DFT results

Within r²SCAN, the (110) surface of KIn2ClBr2 [I4/mmm] (9.6 Å film) is found to have a valence band maximum below the vacuum level of 4.8 eV.
Within GGA-PBEsol, HfPd₄Al₃ [#166] is found to have an elastic modulus C33 of 222.4 GPa, an elastic modulus C44 of 38.98 GPa, a Poisson's ratio νH in the Hill approximation of 0.405, a longitudinal sound speed in the polycrystalline material of 4.775 km/s, a polycrystalline transverse sound velocity of 1.908 km/s and a ΘD (elastic) of 260.2 K.
Cr substituting for Fe in hexagonal FeGe [P6/mmm] (1 in 18) was studied in GGA-PBEsol, where its lattice constant a equals 4.908 Å, its lattice constant c equals 3.981 Å, its average of the 10 shortest interatomic distances from the doping site equals 2.463 Å and its per-atom volume change ΔV/V0 equals 0.754 %.
RhNi₄ [#87] was studied in r²SCAN, where its spin polarization P close to the Fermi level equals -68.22 % and its highest spin moment of any atom equals 0.813 μB.